diamond cubic silicon was studied in WC, where its calculated direct band gap equals 2.534 eV. Measurements on it find a smallest direct gap of 3.48 eV.
Within PBE, the (110) face of VFeCoSi (space group No. 216) (6.0 Å film) is found to have a ⟨d<sub>NN</sub>⟩ of 2.373 angstrom, a slab thickness between the outermost nuclei of 4.054 angstrom and a minimum atomic pair distance r<sub>min</sub> of 2.314 angstrom.
ordered AlP<sub>0.5</sub>As<sub>0.5</sub> (space group No. 31) was studied in PBEsol, where its V/N equals 21.7 Å^3/atom.
Al<sub>6</sub>PAs<sub>5</sub> (space group No. 6) was studied in r²SCAN, where its cell length a equals 6.912 angstrom, its b-axis lattice constant equals 3.990 angstrom and its c-axis length equals 9.767 angstrom.
The (010) face of sodium cuprate(III) (space group No. 12) (6.9 Å film) was studied in PBE, where its valence band maximum below the vacuum level equals 4.14 eV.
The (11-20) face of titanium dioxide (space group No. 180) (12.4 Å film) was studied in PBEsol, where its valence band maximum below the vacuum level equals 7.32 eV. Experiment gives TiO2 (phase not stated) an ionisation energy of 7.3 eV.
Within PET-OMAD-S (machine-learned potential), MgCdAl<sub>2</sub>In<sub>2</sub>S<sub>8</sub> (space group No. 44) is found to have a shear sound speed (polycrystalline) of 2.623 km s⁻¹ and a Debye characteristic temperature from elastic data of 319.3 K.
The (100) surface of Si3GeSn2 (space group Imm2) (8.2 Å film, hydrogen-capped) was studied in HSE06@PBE, where its calculated band gap E<sub>g</sub> equals 1.51 eV.
Within LDA, a (010)-oriented film of PtNiSi<sub>2</sub> (about 11 Å thick (on the ordered crystal's own axes), with Ge for the outermost Si) is found to have a DOS near E<sub>F</sub> (about ±0.2 eV) of 0.390 states/eV per atom.
Neutral V<sub>N</sub> (site 2 of 3) in GaAl<sub>5</sub>N<sub>6</sub> (space group No. 157) (36-atom cell) was studied in PBEsol, where its calculated widest DOS gap near the Fermi level E<sub>F</sub> equals 2.625 eV and its calculated HOMO-LUMO gap equals 0.109 eV.
Within PBE, a neutral Hf vacancy (next to 4 P and 4 Si) in Hf2Si2PI (space group P4mm) (24-atom cell, from the pure elements) is found to have a defect formation enthalpy ΔH<sub>f</sub> of 5.08 eV.
N<sub>O</sub> (4-fold site) in ordered Hg<sub>0.5</sub>Zn<sub>0.5</sub>O (space group No. 160) (25% N) was studied in PBEsol, where its cell length a equals 3.285 angstrom, its c-axis length equals 17.89 angstrom, its mean dopant–neighbour distance over the 4 closest atoms equals 2.025 angstrom and its lattice volume change on a per-atom basis equals -1.627 %.